An O atom (of a hydroxyl; neighbours Zn at 1.97 Å (which has 4 O), Zn at 2.00 Å (4 O), Zn at 2.05 Å (4 O); H at 1.017 Å; 1.02 Å from the defect) at two interstitial H from a split H2 (charge 0; as one H on metal and a hydroxyl; the metals nearest to either H are Zn at 1.6 Å, Zn at 2.3 Å, Zn at 2.4 Å, Zn at 2.4 Å and Zn at 2.6 Å) in amorphous In-Zn oxide (In:Zn = 1:3) was studied in HSE06 on r2SCAN geometries (remark: such values missed their lab check; a learned potential made the glass), where its quadrupole coupling C_Q of ¹⁷O equals -3.14 MHz and its field-gradient asymmetry η equals 0.41. Within LAK on r2SCAN geometries, an O atom (bonded to 2 Ga and 1 Zn; 3.38 Å from the defect) at interstitial H (charge -1; as a hydroxyl; nearest metals Zn at 2.3 Å, Ga at 2.4 Å, Ga at 2.5 Å, Ga at 2.7 Å and Ga at 2.8 Å) in amorphous oxide of Ga and Zn in the atomic ratio 2:1 (remark: such values missed their lab check; a learned potential made the glass; metals trap two of the electrons; includes a lasting rearrangement of the glass) is found to have a quadrupole coupling C_Q of ¹⁷O of 4.76 MHz. Within r2SCAN with semicore states, an O atom (bonded to 3 Ga at 1.84 to 1.86 Å) in amorphous oxide of In and Ga in the atomic ratio 1:5 (defect-free, quenched sample 8) (remark: such values missed their lab check; a learned potential made the glass) is found to have a quadrupole coupling C_Q of ¹⁷O of 5.89 MHz. Within DFT (r2SCAN), an O atom (bonded to 3 In and 1 Zn; 3.27 Å from the defect) at interstitial H (charge -1; as H on metal; nearest metals Zn at 1.6 Å, Zn at 2.2 Å, Zn at 2.7 Å, In at 2.8 Å and Zn at 3.0 Å) in amorphous oxide of In and Zn in the atomic ratio 2:1 (remark: such values missed their lab check; a learned potential made the glass; usually not the lowest form at this charge; includes a lasting rearrangement of the glass; the sign means little, as η is near 1) is found to have a quadrupole coupling C_Q of ¹⁷O of -1.98 MHz and a field-gradient asymmetry η of 0.94. Within HSE06 on r2SCAN geometries, an O atom (bonded to 2 In and 1 Ga; to 1 In and 2 Ga without the defect; 3.27 Å from the defect) at interstitial H (charge -1; as H on metal; nearest metals In at 1.8 Å, In at 3.0 Å, Ga at 3.1 Å, Ga at 3.2 Å and Ga at 3.2 Å) in a-InGaZnO (In:Ga:Zn = 1:4:1) (remark: such values missed their lab check; a learned potential made the glass; usually not the lowest form at this charge; includes a lasting rearrangement of the glass) is found to have a quadrupole coupling C_Q of ¹⁷O of 4.17 MHz. Within HSE06 on r2SCAN geometries, an O atom (bonded to 2 Ga and 1 Zn; 2.80 Å from the defect) at an O vacancy holding two H (charge 0; as two H on metals; the missing O was bonded to 1 Ga and 2 Zn; nearest metals Ga at 1.8 Å, Zn at 2.0 Å, Zn at 2.1 Å, Zn at 2.8 Å and Zn at 3.7 Å) in amorphous oxide of Ga and Zn in the atomic ratio 1:1 (remark: such values missed their lab check; a learned potential made the glass) is found to have a quadrupole coupling C_Q of ¹⁷O of 4.53 MHz. An O atom (bonded to 1 Ga and 2 Zn; 3.82 Å from the defect) at an O vacancy (charge +2; the missing O was bonded to 1 Ga and 3 Zn; nearest metals Ga at 2.1 Å, Zn at 2.4 Å, Zn at 2.4 Å, Zn at 2.6 Å and Zn at 3.3 Å) in amorphous oxide of Ga and Zn in the atomic ratio 1:2 was studied in DFT (r2SCAN) (remark: such values missed their lab check; a learned potential made the glass; includes a lasting rearrangement of the glass; the sign means little, as η is near 1), where its quadrupole coupling C_Q of ¹⁷O equals -4.16 MHz and its field-gradient asymmetry η equals 0.93. Within DFT (r2SCAN), an O atom (bonded to 1 In, 1 Ga and 2 Zn; 2.49 Å from the defect) at an O vacancy (charge 0; the missing O was bonded to 2 In and 2 Ga; nearest metals In at 1.9 Å, Ga at 2.1 Å, Ga at 2.2 Å, In at 2.4 Å and Zn at 2.9 Å) in a-InGaZnO (In:Ga:Zn = 2:1:2) (remark: such values missed their lab check; a learned potential made the glass; it may ionize in a larger cell; the sign means little, as η is near 1) is found to have a quadrupole coupling C_Q of ¹⁷O of 2.46 MHz and a field-gradient asymmetry η of 0.99.